## IrGe (Pnma), +3.6% shear strain between [100] and [001]
GGA-PBEsol results
density of states within about 0.2 eV of the Fermi energy: 0.556 states/eV per atom
strain energy: 4.779 meV atom⁻¹
shear stress: 2.686 GPa

## TiPtNiMg (F-43m)
SevenNet-0 (machine-learned potential) results
B0: 149 GPa

## YSeCl (Pmmn)
MACE-MPA-0+D3(BJ) (machine-learned potential) results
B0: 27 GPa

## ZrNbPd12Sb2 (I4/mmm), +1.6% [100] uniaxial strain
r²SCAN+SOC results
density of states within about 0.4 eV of the Fermi energy: 0.459 states/eV per atom

## InSb (Pmna)
LDA results
density of states within about 0.4 eV of the Fermi energy: 0.517 states/eV per atom

## EuSrTi2O6 (I-42m), +0.75% biaxial strain parallel to (001)
MACE-MPA-0 (machine-learned potential) results
V/N: 12 Å^3/atom

## VZr3Se5Te3 (P3m1)
r²SCAN+rVV10 results
density of states within about 0.4 eV of the Fermi energy: 0.334 states/eV per atom
spin polarization P close to the Fermi level: 42.45 %
maximum spin magnetic moment on a single atom: 1.659 μ_B

## CdGa4As4Se (R3m), +3% [11-20] uniaxial strain
LDA results
remark: doubtful: the gap is so narrow that the bands may be crossed or inverted
calculated bandgap: 0.0 eV

## CrAu2 (I4/mmm), +2.4% [001] uniaxial strain
GGA-PBEsol results
remark: doubtful
MAE (positive for easy axis): 0.089 meV atom⁻¹
uniaxial magnetocrystalline anisotropy constant Ku (positive for easy axis): 0.878 MJ/m³

## PtCu3 (Pm-3m), +3% [110] uniaxial strain
MEAM (force field) results
V/N: 13 Å^3/atom

## MgTaPdAu (P4mm)
PET-OMat-S (machine-learned potential) results
remark: without LO-TO splitting
maximum zone-center phonon frequency (no LO-TO splitting): 241 1/cm

## Pd12AuIn3 (P4/mmm)
GGA-PBEsol results
heat of formation: -0.3 eV atom⁻¹

## PbZn5Te6 (P3m1)
GLLB-SC results
effective mass of electrons: 0.65 m₀

## RbAmO2F2 (R-3m), +2.25% biaxial strain parallel to (11-20), zero out-of-plane strain
HSE12s results
net magnetic moment μ: 0.7 μB per atom

## Rb2LiNiF6 (Fm-3m), spin-paired calculation
r²SCAN results
remark: doubtful: it includes the strain energy of another functional's geometry
total energy minus that of the run with ferromagnetic starting moments: 520.5 meV per Ni atom

## Al6Si5 (R-3c)
MACE-MPA-0 (machine-learned potential) results
elastic stiffness constant C44: 19.45 GPa
Voigt-Reuss-Hill Poisson ratio ν_VRH: 0.371
polycrystalline longitudinal elastic wave velocity vl: 6.558 km s⁻¹
S-wave velocity of the polycrystalline material: 2.967 km s⁻¹
Debye temperature (elastic): 371.4 K

## Sr2Ti2Sb2OF2 (I4/mmm), +2.25% biaxial strain parallel to (001)
PET-OMat-S (machine-learned potential) results
remark: without LO-TO splitting
maximum zone-center phonon frequency (no LO-TO splitting): 388 1/cm

## ordered Mg0.25Hg0.75Se0.75Te0.25 (Pmm2)
SCAN results
heat of formation: -0.3 eV atom⁻¹

## Co4AgFe (Pmm2)
LDA results
B0: 215 GPa

## C22H14N2O2S (C2/c), +0.8% biaxial strain in the (100) plane
r²SCAN+D3(BJ) results
remark: doubtful
orientationally averaged effective hole mass (harmonic average): 7.093 m₀

## YbMn2Ge2 (I4/mmm)
r²SCAN+rVV10 results
remark: not the ground state; 4f moments left out
net magnetic moment μ: 1.5 μB per atom

## In3BP4 (Amm2)
r²SCAN results
unit-cell edge length a: 3.942 Å
b-axis lattice constant: 7.879 Å
cell parameter along the c axis: 11.28 Å
ρ_calc: 4.544 g/cm3
⟨dNN⟩: 2.272 Å

## Br (I4/m)
r²SCAN+D3(BJ) results
remark: doubtful: this method may have relaxed the cell to another structure than the given one
calculated minimum direct band gap: 1.505 eV

## Cs2SrSnGeTe4 (Cm)
SevenNet-0 (machine-learned potential) results
B0: 13 GPa